| Formula | Symmetry | Theory | Result |
|---|---|---|---|
| RbSr2NbO5 | Immm | DFT (r2SCAN) | electron effective mass for density of states calculations 3.0 m₀; effective density of states in the conduction band at 300 K 1.3e+20 per cm³; energy distance from the lowest conduction band to the next 0.01 eV; m_h* 4.1 m₀; density-of-states mass m_d* for holes 7.7 m₀; effective valence band density of states (300 K) 5.4e+20 per cm³ |
| C9H8N4O2S | P-1 | r2SCAN+rVV10 | electron effective mass for density of states calculations 9.0 m₀; effective density of states in the conduction band at 300 K 6.7e+20 per cm³; energy distance from the lowest conduction band to the next 0.03 eV; m_h* 15 m₀; density-of-states mass m_d* for holes 8.8 m₀; effective valence band density of states (300 K) 6.5e+20 per cm³ |
| Pb6WO6(BO3)2 | Cmcm | r2SCAN+rVV10 | electron effective mass for density of states calculations 1.2 m₀; effective density of states in the conduction band at 300 K 3.2e+19 per cm³; energy distance from the lowest conduction band to the next 0.17 eV; m_h* 1.0 m₀; density-of-states mass m_d* for holes 1.2 m₀; effective valence band density of states (300 K) 3.2e+19 per cm³ |
| AgNa2O7P2 | C2/c | DFT (r2SCAN) | electron effective mass for density of states calculations 18 m₀; effective density of states in the conduction band at 300 K 2e+21 per cm³; energy offset of the next same-spin conduction band 3.18 eV; m_h* 29 m₀; density-of-states mass m_d* for holes 18 m₀; effective valence band density of states (300 K) 1.8e+21 per cm³ |
| townendite (Na8O18Si6Zr) | - | DFT (r2SCAN) | electron effective mass for density of states calculations 0.53 m₀; effective density of states in the conduction band at 300 K 9.7e+18 per cm³; energy distance from the lowest conduction band to the next 0.41 eV; m_h* 13 m₀; density-of-states mass m_d* for holes 21 m₀; effective valence band density of states (300 K) 2.4e+21 per cm³ |
| AsBaF6Na | P312 | DFT (r2SCAN) | electron effective mass for density of states calculations 1.2 m₀; effective density of states in the conduction band at 300 K 3.3e+19 per cm³; energy distance from the lowest conduction band to the next 0.77 eV; m_h* 6.2 m₀; density-of-states mass m_d* for holes 8.9 m₀; effective valence band density of states (300 K) 6.7e+20 per cm³ |
| K4Pb9 | P21/m | DFT (r2SCAN) | electron effective mass for density of states calculations 2.8 m₀; effective density of states in the conduction band at 300 K 1.2e+20 per cm³; energy distance from the lowest conduction band to the next 0.00 eV; m_h* 0.46 m₀; density-of-states mass m_d* for holes 0.70 m₀; effective valence band density of states (300 K) 1.5e+19 per cm³ |
| LiNaPo | Pnma | r2SCAN+rVV10 | electron effective mass for density of states calculations 0.15 m₀; effective density of states in the conduction band at 300 K 1.4e+18 per cm³; energy distance from the lowest conduction band to the next 1.27 eV; m_h* 0.70 m₀; density-of-states mass m_d* for holes 1.1 m₀; effective valence band density of states (300 K) 3e+19 per cm³ |
| C14H13PS | P21 | r2SCAN+rVV10 | electron effective mass for density of states calculations 3.5 m₀; effective density of states in the conduction band at 300 K 1.6e+20 per cm³; energy distance from the lowest conduction band to the next 0.02 eV; m_h* 13 m₀; density-of-states mass m_d* for holes 15 m₀; effective valence band density of states (300 K) 1.5e+21 per cm³ |
| K2CaCuCl5 | Cmc21 | r2SCAN+rVV10 | electron effective mass for density of states calculations 0.45 m₀; effective density of states in the conduction band at 300 K 7.6e+18 per cm³; energy distance from the lowest conduction band to the next 0.28 eV; m_h* 3.3 m₀; density-of-states mass m_d* for holes 7.6 m₀; effective valence band density of states (300 K) 5.3e+20 per cm³ |
| I2La2Pb | P-3m1 | r2SCAN+rVV10 | electron effective mass for density of states calculations 1.1 m₀; effective density of states in the conduction band at 300 K 2.9e+19 per cm³; energy distance from the lowest conduction band to the next 1.26 eV; m_h* 1.6 m₀; density-of-states mass m_d* for holes 3.0 m₀; effective valence band density of states (300 K) 1.3e+20 per cm³ |
| GeNiO6Y2 | P21/c | r2SCAN+U | electron effective mass for density of states calculations 3.1 m₀; effective density of states in the conduction band at 300 K 1.4e+20 per cm³; energy offset of the next same-spin conduction band 0.12 eV; m_h* 3.0 m₀; density-of-states mass m_d* for holes 4.3 m₀; effective valence band density of states (300 K) 2.2e+20 per cm³ |
| AcK2LaO4 | P2/m | DFT (r2SCAN) | electron effective mass for density of states calculations 0.63 m₀; effective density of states in the conduction band at 300 K 1.3e+19 per cm³; energy distance from the lowest conduction band to the next 0.00 eV; m_h* 1.9 m₀; density-of-states mass m_d* for holes 2.2 m₀; effective valence band density of states (300 K) 8.4e+19 per cm³ |
| TlAuTc2O8 | C2/m | r2SCAN+rVV10 | electron effective mass for density of states calculations 8.0 m₀; effective density of states in the conduction band at 300 K 5.6e+20 per cm³; energy distance from the lowest conduction band to the next 0.27 eV; m_h* 2.3 m₀; density-of-states mass m_d* for holes 5.9 m₀; effective valence band density of states (300 K) 3.6e+20 per cm³ |
| AgGaCr4Se8 | F-43m | DFT (r2SCAN) | electron effective mass for density of states calculations 0.061 m₀; effective density of states in the conduction band at 300 K 3.8e+17 per cm³; energy offset of the next same-spin conduction band 1.45 eV; energy separation to the opposite-spin conduction band minimum 0.70 eV; m_h* 2.0 m₀; density-of-states mass m_d* for holes 4.1 m₀ |
| BaGaGdO7Zn3 | P63mc | DFT (r2SCAN) | electron effective mass for density of states calculations 0.21 m₀; effective density of states in the conduction band at 300 K 2.5e+18 per cm³; energy offset of the next same-spin conduction band 1.73 eV; energy separation to the opposite-spin conduction band minimum 0.06 eV; m_h* 2.6 m₀; density-of-states mass m_d* for holes 3.1 m₀ |
| C18H26N2O14S2 | P-1 | r2SCAN+rVV10 | electron effective mass for density of states calculations 7.5 m₀; effective density of states in the conduction band at 300 K 5.2e+20 per cm³; energy distance from the lowest conduction band to the next 0.17 eV; m_h* 28 m₀; density-of-states mass m_d* for holes 13 m₀; effective valence band density of states (300 K) 1.2e+21 per cm³ |
| Ba2CsO10Ta3 | P4/mmm | DFT (r2SCAN) | electron effective mass for density of states calculations 0.86 m₀; effective density of states in the conduction band at 300 K 2e+19 per cm³; energy distance from the lowest conduction band to the next 0.70 eV; m_h* 2.0 m₀; density-of-states mass m_d* for holes 3.6 m₀; effective valence band density of states (300 K) 1.7e+20 per cm³ |
| Ra(IO3)2 | C2/c | DFT (r2SCAN) | electron effective mass for density of states calculations 2.6 m₀; effective density of states in the conduction band at 300 K 1e+20 per cm³; energy distance from the lowest conduction band to the next 0.25 eV; m_h* 2.7 m₀; density-of-states mass m_d* for holes 5.1 m₀; effective valence band density of states (300 K) 2.9e+20 per cm³ |
| BeCdS2 | P-4m2 | DFT (r2SCAN) | electron effective mass for density of states calculations 0.26 m₀; effective density of states in the conduction band at 300 K 3.3e+18 per cm³; energy distance from the lowest conduction band to the next 1.11 eV; m_h* 0.79 m₀; density-of-states mass m_d* for holes 1.6 m₀; effective valence band density of states (300 K) 5.3e+19 per cm³ |
| B2O6Rb2Ti | R-3m | DFT (r2SCAN) | electron effective mass for density of states calculations 1.8 m₀; effective density of states in the conduction band at 300 K 6.3e+19 per cm³; energy distance from the lowest conduction band to the next 0.46 eV; m_h* 1.7 m₀; density-of-states mass m_d* for holes 3.3 m₀; effective valence band density of states (300 K) 1.5e+20 per cm³ |
| AlMnNa2S4 | I-4 | DFT (r2SCAN) | electron effective mass for density of states calculations 9.9 m₀; effective density of states in the conduction band at 300 K 7.8e+20 per cm³; energy offset of the next same-spin conduction band 1.30 eV; m_h* 2.4 m₀; density-of-states mass m_d* for holes 2.6 m₀; effective valence band density of states (300 K) 1.1e+20 per cm³ |
| C24H24N2O8 | P-1 | r2SCAN+rVV10 | electron effective mass for density of states calculations 4.6 m₀; effective density of states in the conduction band at 300 K 2.5e+20 per cm³; energy distance from the lowest conduction band to the next 0.43 eV; m_h* 6.3 m₀; density-of-states mass m_d* for holes 5.9 m₀; effective valence band density of states (300 K) 3.6e+20 per cm³ |
| Br4CaRa | P2/c | r2SCAN+rVV10 | electron effective mass for density of states calculations 0.35 m₀; effective density of states in the conduction band at 300 K 5.1e+18 per cm³; energy distance from the lowest conduction band to the next 0.54 eV; m_h* 3.8 m₀; density-of-states mass m_d* for holes 5.5 m₀; effective valence band density of states (300 K) 3.2e+20 per cm³ |